First-principles data

Within HISS, C15H15N3O2 in P-1 (remark: doubtful) is found to have a me* of 4.38 m₀.
Al2SeSCl2 in Pm (-1.2% uniaxial strain along [010]) was studied in rev-vdW-DF2, where its me* equals 0.30 m₀.
rhombohedral CBrAs in R3m (-1.5% biaxial strain in the (0001) plane, other dimensions held) was studied in rVV10 (remark: doubtful), where its me* equals 0.94 m₀.
Within GGA-PBEsol, perovskite KNiF₃ in Pm3̄m is found to have a me* of 2.19 m₀.
Within r2SCAN meta-GGA, tetragonal SrO₂ in I4/mmm is found to have a me* of 0.59 m₀.
C2H9N4Te4P in Cc was studied in rVV10, where its me* equals 0.99 m₀.
Within LAK, orthorhombic SrCaPd₂O₆ in Amm2 (-1.6% uniaxial strain along [010]) (remark: doubtful) is found to have a me* of 1.40 m₀.
Within TPSS, InB3N4 in Amm2 (+0.75% biaxial strain in the (010) plane) (remark: doubtful) is found to have a me* of 0.31 m₀.
Within HSE06 hybrid DFT, SrAuO2 in C2/m (-0.5% uniaxial strain along [010]) is found to have a me* of 0.54 m₀.
Within r2SCAN meta-GGA, InAlPAs in P3m1 (+3% uniaxial strain along [1-100]) is found to have a me* of 0.15 m₀.
Within vdW-DF-C09, HfP2O6F2 in P-3m1 is found to have a me* of 0.90 m₀.
Cs2KYBr6 in Fm-3m (+2.4% biaxial strain in the (001) plane) was studied in GGA-PBEsol, where its me* equals 0.37 m₀.
Within r²SCAN+D3(BJ), monoclinic C₆H₈As₂ in P2₁/c is found to have a me* of 0.43 m₀.
Within TASK, rhombohedral NaBrF₆ in R3̄m (remark: doubtful) is found to have a me* of 3.97 m₀.
Within r²SCAN+rVV10, trigonal ScGaAlN₃ in P3m1 is found to have a me* of 0.50 m₀.
Within GGA-PBEsol, cubic NaLaCo₄O₈ in F4̄3m is found to have a me* of 1.18 m₀.
Within GGA-PBEsol, rhombohedral MgGa₂HfO₆ in R3 is found to have a me* of 0.36 m₀.
cubic PtN₂ in Pa3̄ was studied in mTASK, where its me* equals 0.50 m₀.
Within r²SCAN+D3(BJ), C4H3BrN2 in P21/c (at 3 GPa) is found to have a me* of 2.99 m₀.
trigonal InGa₃Al₄N₈ in P3m1 (at 12 GPa) was studied in GGA-PBEsol, where its me* equals 0.35 m₀.
triclinic C₁₄H₆Br₂O₂ in P1̄ was studied in DFT-LDA (remark: doubtful), where its me* equals 2.97 m₀.
Within r²SCAN+D3(BJ), C10H6Se2 in P-1 (at 1 GPa) is found to have a me* of 1.23 m₀.
Within GLLB-SC, tetragonal LiZnCdGaSe₄ in I4̄ (+0.75% biaxial strain in the (110) plane) is found to have a me* of 0.17 m₀.
Within optPBE-vdW, monoclinic Ca₆STeSe₄ in C2/m (remark: doubtful) is found to have a me* of 0.41 m₀.
rhombohedral ordered Hg₀.₅Zn₀.₅O in R3̄m (-2.4% biaxial strain in the (10-10) plane, other dimensions held) was studied in HSE06 hybrid DFT, where its me* equals 0.39 m₀.
In experiments on Kr (solid, Fm-3m), the electron mass is 0.5 m_e (from Wannier series of methyl iodide impurity, impurity absorption spectra). Within rVV10, cubic Kr in Im3̄m is found to have a me* of 0.43 m₀.
trigonal LaPtSbO₆ in P312 was studied in mTASK, where its me* equals 1.50 m₀.
Within mTASK, tetragonal CdBe₂HgSe₄ in I4̄2m is found to have a me* of 0.21 m₀.
Within GGA-PBEsol, rhombohedral Cd₄BeS₅ in R3m is found to have a me* of 0.15 m₀.
monoclinic Se₃Te₂ in Cc (+3.6% biaxial strain in the (001) plane, other dimensions held) was studied in MGGAC, where its me* equals 0.58 m₀.
Within r2SCAN meta-GGA, orthorhombic HfS₃ in Cmcm is found to have a me* of 0.63 m₀.
orthorhombic InAl₃PSb₃ in Pmm2 was studied in SOGGA11 (remark: doubtful: the gap is so narrow that the bands may be inverted), where its me* equals 0.12 m₀.